When HfTi3MoN5 [R3m] is calculated with DFT-PBEsol (remark: doubtful: it includes the strain energy of another functional's geometry), the E_f is -1.81 eV atom⁻¹. We ran DFT-PBE on ErMn2As2 [Cmcm] and found that its E_f is -0.37 eV atom⁻¹. We ran DFT (LDA) on Sr3Mo2O9 [R-3c] (remark: doubtful) and found that its E_f is -2.92 eV atom⁻¹. We ran MACE-MPA-0+D3(BJ) (machine-learned potential) on hexagonal K₃Cl₂I [P6̄m2, no. 187] and found that its E_f is -2.00 eV atom⁻¹. We ran DFT-PBEsol on GaAlN2 [P3m1] and found that its E_f is -1.05 eV atom⁻¹. We ran PET-OMat-S (machine-learned potential) on YSc2GaN4 [I-4m2] and found that its E_f is -1.32 eV atom⁻¹. When trigonal ScGe₂SbTe₅ [P3m1, no. 156] is calculated with DFT-PBE (remark: doubtful: it includes the strain energy of another functional's geometry), the E_f is -0.40 eV atom⁻¹. When orthorhombic NaV₆O₁₅F [Amm2, no. 38] is calculated with PBE+U, the E_f is -2.22 eV atom⁻¹. We ran PET-OMat-S (machine-learned potential) on tetragonal HfSn₃S₈ [I4̄2m, no. 121] and found that its E_f is -0.49 eV atom⁻¹. When rhombohedral AlBN₂ [R3m, no. 160] is calculated with RPBE (remark: doubtful: it includes the strain energy of another functional's geometry), the E_f is -0.77 eV atom⁻¹. When monoclinic Ti₅WC₃ [Cm, no. 8] is calculated with DFT-PBEsol, the E_f is -0.64 eV atom⁻¹. We ran PW91 on orthorhombic AuTe₂I [Pmma, no. 51] (remark: doubtful: it includes the strain energy of another functional's geometry) and found that its E_f is -0.15 eV atom⁻¹. When orthorhombic CsBiSeTe [Pmm2, no. 25] is calculated with LAK (remark: doubtful: it includes the strain energy of another functional's geometry), the E_f is -0.56 eV atom⁻¹. When cubic Eu₅Ni₆Pb₄Sn₁₄ [F4̄3m, no. 216] is calculated with PBE+U, the E_f is -0.26 eV atom⁻¹. When tetragonal MgO₂ [P4₂/mnm, no. 136] is calculated with MACE-MPA-0 (machine-learned potential), the E_f is -1.22 eV atom⁻¹. Measurements on MgO2 (Pa-3) find a formation enthalpy of -148.9 kcal/mol (298 K). We ran DFT (LDA) on monoclinic PbMoS₂Se₂ [Cm, no. 8] and found that its E_f is -0.40 eV atom⁻¹. We ran MACE-MPA-0 (machine-learned potential) on monoclinic InAlO₃ [Cm, no. 8] and found that its E_f is -2.30 eV atom⁻¹. We ran PET-OMat-S (machine-learned potential) on TaMo2 [I4/mmm] and found that its E_f is -0.16 eV atom⁻¹. When monoclinic HfSn₂GeO₈ [Pm, no. 6] is calculated with SevenNet-l3i5 (machine-learned potential), the E_f is -2.02 eV atom⁻¹. We ran DFT (LDA) on hexagonal K₅AgS₃ [P6̄2m, no. 189] (remark: doubtful: it includes the strain energy of another functional's geometry) and found that its E_f is -0.98 eV atom⁻¹. When monoclinic NaCrOF₃ [P2₁, no. 4] is calculated with PBE+U, the E_f is -2.65 eV atom⁻¹. When HgAl5 [P-6m2] is calculated with DFT-PBEsol, the E_f is 0.09 eV atom⁻¹. When tetragonal ordered BaHf₀.₅Zr₀.₅O₃ [P4/mmm, no. 123] is calculated with DFT (LDA) (remark: doubtful: it includes the strain energy of another functional's geometry), the E_f is -3.69 eV atom⁻¹. We ran optB88-vdW on GeBiSbSe4 [I-4m2] and found that its E_f is -0.18 eV atom⁻¹.